Q: What does DFT (r2SCAN) give for a Fe_Al center (5-fold site) in orthorhombic La2CuGa4Al3 (C222) (1 in 9)?
A: The a-axis lattice constant is 6.097 Å, the length of lattice vector b is 6.091 Å, the lattice parameter c is 10.62 Å, the mean dopant–neighbour distance over the 5 closest atoms is 2.450 Å and the volume change per atom is -0.893 %.

Task: estimate the hybrid DFT (HSE06) result for a Sn_Al center (site 2 of 3) in triclinic InAl3P3As (P1) (1 in 12).
Answer: theoretical largest E_g near the Fermi energy 2.056 eV and theoretical HOMO-LUMO gap 0.000 eV

Q: What does hybrid DFT (HSE06) give for a Ba_Sr center in orthorhombic SrCaHgP2 (Cmc21) (1 in 6) (remark: doubtful: it includes the strain energy of another functional's geometry)?
A: The substitutional energy is -0.1 eV.

Task: estimate the DFT (r2SCAN) result for cubic LiTaIrAl(110) surface (F-43m) (19.4 Å film).
Answer: workfunction 3.7 eV

Task: estimate the DFT (r2SCAN) result for a Fe_Co center in tetragonal NbVCo2 (P4/mmm) (1 in 16) (remark: doubtful: the cell isn't fully relaxed).
Answer: near-Fermi-level density of states (DOS, window half-width ≈ 0.4 eV) 0.676 states/eV per atom, spin polarisation in the vicinity of the Fermi level 49.99 %, total magnetic moment per cell 30.01 Bohr magnetons and largest on-site spin moment 1.789 Bohr magnetons

Task: estimate the WC result for orthorhombic Pt5AgZn6 (Cmmm).
Answer: near-Fermi-level density of states (DOS, window half-width ≈ 0.4 eV) 0.229 states/eV per atom

Q: What does HISS give for a film, in (100) orientation, of CuAsSe2 (about 8 Å thick (on the ordered crystal's own axes), with P for the outermost As)?
A: The theoretical minimum vertical band gap is 1.291 eV.

Task: estimate the r2SCAN+D3(BJ) result for triclinic Ti2SnS2SeTe3 (P1).
Answer: volume 26 Å³/atom

Task: estimate the DFT (r2SCAN) result for orthorhombic MoPd2Si3(110) surface (Pmc21) (9.6 Å film).
Answer: average distance from each atom to its closest neighbor 2.409 Å, vertical distance between the film's topmost and bottommost nuclei 9.669 Å and shortest interatomic contact 2.347 Å

Task: estimate the DFT (r2SCAN) result for a neutral I_i center in tetragonal AgCu2I4 (P-42m) (28-atom cell).
Answer: near-Fermi-level density of states (DOS, window half-width ≈ 0.4 eV) 0.736 states/eV per atom

Q: What does HISS give for orthorhombic RbSrCl3(001) surface (Pnma) (15.2 Å film)?
A: The VBM depth below vacuum is 8.2 eV.

Q: What does DFT (PBEsol) give for rhombohedral Rb4SSe (R-3m) (remark: without LO-TO splitting)?
A: The highest Γ-point phonon frequency is 161 cm-1.